Simulation summary

* P3Sr (C2/m, no. 12), arsenic substitutional on phosphorus (site 2 of 4), sublattice concentration 1/24: r²SCAN substitutional energy 0.23 eV
* Au3Ag12Cu (P4/mmm), Pd substituting for Au (site 1 of 2), 1 in 6: SevenNet-l3i5 (machine-learned potential) substitutional energy -0.08 eV
* C5Si3TiW (P3m1, no. 156), boron substitutional on carbon (next to 1 Si and 3 Ti), sublattice concentration 1/20: HSE06 (remark: doubtful: the cells may differ in a second way, such as a distortion that only some of them made, so their differences needn't come from the stated change) substitutional energy 1.71 eV
* Chevrel phase CaMo6Se8, iodine substitutional on selenium (next to 1 Ca and 3 Mo), sublattice concentration 1/16: GGA-PBEsol substitutional energy 0.69 eV